Ni2PdSi4 [C2/m], spin-orbit: if heavy by r2SCAN -> Allen-Dynes logarithmic average frequency ω_ln (r2SCAN, any SOC correction included) 22.1 meV, λ × mean-squared phonon energy from r2SCAN (SOC correction included, if any) 239 meV²